We ran transition-state theory on HSE06-D3(BJ)//r2SCAN+rVV10 (no better than guessing on published processes) on the initial uptake of tetraisopropoxohafnium with no inhibitor on model native CuO_x surface (Cu2O(100), 5.6 bridge-bonded OH per nm²) relative to an amorphous SiO2 surface (4.1 OH per nm²) (partial pressure of the precursor: 10 Pa) (remark: r2SCAN+rVV10 missed its lab check on sticking probabilities; first steps on ideal surfaces, not a film's selectivity; one patch of a glass that a learned potential made; the slab has a lower form; this approach missed its lab check on selectivity) and found that its lg of the uptake rate on surface-oxidised Cu relative to that on SiO2, at 150 °C is 0.0, its lg of the uptake rate on surface-oxidised Cu relative to that on SiO2, at 250 °C is 0.0 and its lg of the uptake rate on surface-oxidised Cu relative to that on SiO2, at 350 °C is 0.0.